Simulation summary

crystal	symmetry	case	theory	remark	result
NiCuSi	F-43m, cubic	neutral Si vacancy, 24-site supercell, all Δμ = 0 relative to the elemental phases	vdW-DF	doubtful: it includes the strain energy of another functional's geometry	formation energy 2.18 eV
InAl5N6	Pm, monoclinic	-	PET-MAD-S 1.6 (machine-learned potential)	-	mean atomic volume 11.2 Å³/atom
damiaoite (PtIn2)	-	(111) slab, 3.7 Å thick layer	GGA-PBEsol	doubtful	density of states within about 0.2 eV of the Fermi energy 0.659 states/eV per atom
In2Al3P2As3	R3m	(11-20) surface, 8.2 Å film	GGA-PBE	-	surface energy per unit area 0.59 J m⁻²
alpha-AgF2	Pbca	-	r2SCAN+D3(BJ)	-	density of states within about 0.4 eV of the Fermi energy 0.523 states/eV per atom
K4Na4Si3GeAs8	C2	-	HSE06@PBE	-	theoretical bandgap 1.46 eV
SnSiO4	Pmmm	-	MACE-MPA-0 (machine-learned potential)	-	formation energy per atom -2.07 eV/atom
AlNbO4	Cmmm, orthorhombic	neutral O vacancy (next to 1 Al and 2 Nb), 24-atom supercell at +2% (001) epitaxial strain ({001} in tetragonal indexing), pure-element chemical potentials	GGA-PBE	-	formation energy 4.27 eV
MgSiO3	Pnma	(001) surface, 9.7 Å film	GGA-PBEsol	doubtful: it includes the strain energy of another functional's geometry	surface energy per unit area 1.74 J m⁻²
(100) LaSbTe surface	P4/nmm, tetragonal	6.5 Å thick layer	PBE+D3(BJ)	doubtful	density of states within about 0.2 eV of the Fermi energy 0.763 states/eV per atom
Co3PdAg5Sn3	P3m1	-	GGA-PBEsol	-	formation energy per atom 0.09 eV/atom
C	R-3m, rhombohedral	free-standing 2D crystal, 3 monolayers	rev-vdW-DF2	-	energy of cleavage 0.38 J m⁻²
AlTlS2	P6_3/mmc, hexagonal	Al-site In, 1 of 8 replaced	GGA-PBEsol	-	theoretical ε(lowest unoccupied) − ε(highest occupied) 0.023 eV
Li2SeO4	Cmcm, orthorhombic	-	PBE+D3(BJ)	-	hole conductivity effective mass (directional harmonic mean) 2.356 m_0
Ag3In2BiO6	C2/m, monoclinic	-	MACE-MPA-0 (machine-learned potential)	-	polycrystalline shear wave velocity 1.920 km s⁻¹; elastic-constant Debye temperature T_D 253.0 K
(100) La2Rh2Cd surface	P4/mbm, tetragonal	7.6 Å thick layer	r2SCAN meta-GGA	doubtful: it includes the strain energy of another functional's geometry	surface energy per unit area 0.96 J m⁻²